{"compound": "gaseous VMe⁺", "system": "quartet, cation of: methylvanadium", "method": "ωB97X-D3(BJ)", "remark": "a structure keeps a stray imaginary mode", "zero-point energy [eV]": 0.889, "highest harmonic wavenumber [cm-1]": 3119}
{"compound": "gaseous MoO2Cl(OiPr)⁻", "system": "doublet, anion of: chloro(isopropoxo)dioxomolybdenum", "method": "ωB97X-D3(BJ)", "zero-point energy [eV]": 2.873}
{"compound": "gaseous Ru(OAc)2", "system": "name: bis(acetato)ruthenium", "method": "ωB97X-D3(BJ)", "zero-point energy [eV]": 2.831}
{"compound": "gaseous Y(EtCp)2", "system": "name: bis(ethylcyclopentadienyl)yttrium", "method": "ωB97X-D3(BJ)", "zero-point energy [eV]": 7.687}
{"compound": "gaseous InHEt⁻", "system": "singlet, anion of: ethylhydridoindium", "method": "ωB97X-D3(BJ)", "zero-point energy [eV]": 1.815}
{"compound": "gaseous Nb(NtBu)H⁻", "system": "quartet, anion of: (tert-butylimido)hydridoniobium", "method": "ωB97X-D3(BJ)", "remark": "a ground state's spin is unsure", "zero-point energy [eV]": 3.519}
{"compound": "gaseous MoBr(CO)⁻", "system": "quintet, anion of: bromo(carbonyl)molybdenum", "method": "ωB97X-D3(BJ)", "zero-point energy [eV]": 0.211, "lowest harmonic wavenumber [cm-1]": 42, "highest harmonic wavenumber [cm-1]": 1858}
{"compound": "gaseous Si(NMe2)2(OMe)⁺", "system": "singlet, cation of: bis(dimethylamido)(methoxo)silicon", "method": "ωB97X-D3(BJ)", "zero-point energy [eV]": 5.789}
{"compound": "gaseous GeCl3(OSiH3)", "system": "name: trichloro(siloxy)germane", "method": "ωB97X-D3(BJ)", "zero-point energy [eV]": 0.944}
{"compound": "gaseous CBrI⁻", "system": "doublet, anion of: bromoiodomethylene", "method": "ωB97X-D3(BJ)", "zero-point energy [eV]": 0.065}
{"compound": "gaseous GeH2F2⁺", "system": "doublet, cation of: difluorogermane", "method": "ωB97X-D3(BJ)", "zero-point energy [eV]": 0.417, "lowest harmonic wavenumber [cm-1]": 236, "highest harmonic wavenumber [cm-1]": 2244}
{"compound": "gaseous SH(NMe2)", "system": "name: (dimethylamido)hydridosulfur", "method": "ωB97X-D3(BJ)", "zero-point energy [eV]": 2.517}
{"compound": "gaseous Ru(PhEt)", "system": "name: (ethylbenzene)ruthenium", "method": "ωB97X-D3(BJ)", "zero-point energy [eV]": 4.356}
{"compound": "gaseous NiF3⁺", "system": "quintet, cation of: nickel trifluoride", "method": "ωB97X-D3(BJ)", "remark": "a ground state's spin is unsure", "zero-point energy [eV]": 0.137}
{"compound": "gaseous RhBr(CO)", "system": "name: bromo(carbonyl)rhodium", "method": "ωB97X-D3(BJ)", "zero-point energy [eV]": 0.233, "lowest harmonic wavenumber [cm-1]": 54, "highest harmonic wavenumber [cm-1]": 2194}
{"compound": "gaseous TiCl4(NH3)⁺", "system": "doublet, cation of: amminetetrachlorotitanium", "method": "ωB97X-D3(BJ)", "zero-point energy [eV]": 1.239}